Calculated properties

We ran r²SCAN+U on Mg14CoVO16 (Pmmm) (at 300 K) and found that its Λ_median of heat-carrying phonons is 210 nm, its thermal-conductivity-weighted median phonon group velocity is 5.7 km/s and its median lifetime of the phonons responsible for heat conduction is 39 ps. When K2ZrGe2O7 (C2/c, #15) (calculated at 300 K) is calculated with r2SCAN, the upper cut-off frequency enclosing 50% of the integrated spectral thermal conductivity κ(ω) is 60 cm⁻¹ and the upper cut-off frequency enclosing 90% of the integrated spectral thermal conductivity κ(ω) is 262 cm⁻¹. When Ca3VN3 (Cmcm, #63) is calculated with HSE06 + SOC, the thermoelectric power of the undoped crystal parallel to the a axis at 900 K is -1181 μV/K, the intrinsic b-axis thermopower at 900 K is -1145 μV/K and the intrinsic Seebeck coefficient along the c axis at 900 K is -156 μV/K. When Ca2IrAl3 (P63/mmc, #194) is calculated with r2SCAN, the energy below which phonons contribute half of the electrical resistivity at 77 K is 18 meV. We ran r²SCAN+rVV10 on K2TcI6 (P21/c) and found that its root-mean-square displacement of K along one axis at 298 K is 0.218 angstrom, its root-mean-square displacement of Tc along one axis at 298 K is 0.151 angstrom and its root-mean-square displacement of I along one axis at 298 K is 0.181 angstrom. When VRhSn (F-43m, #216) is calculated with r2SCAN (remark: signs depend on the cell's orientation), the SHG coefficient d14 is 327 pm/V. When Ca2TaWO6 (P21/c, #14) is calculated with r²SCAN+U and HSE06, the high-frequency dielectric constant is 5.56, the ε_ionic is 13.5, the real part of the refractive index is 2.36, the birefringence Δn is 0.117, the reflectance R (hν < E_g) is 0.163 and the electronic polarizability volume is 17.7 Å³ per formula unit. We ran r2SCAN on Mg2InPN4 (Pmn21, #31) and found that its calculated energy gap is 2.36 eV.